Calculated properties

compound & space group & case & theory & calculated band gap [eV] \\
\hline
In₄N₂PAs & Pm, No. 6 & - & WC & 0.00 \\
KTlCu₄Nb₂S₈ & Pm, No. 6 & +2% (100) biaxial strain & DD-RSH-CAM+SOC & 3.10 \\
Hg₃ZnSe₄ & I4̄2m, No. 121 & - & HSE06 hybrid DFT & 0.37 \\
PbGe & Imm2, No. 44 & - & HSE03+SOC & 0.00 \\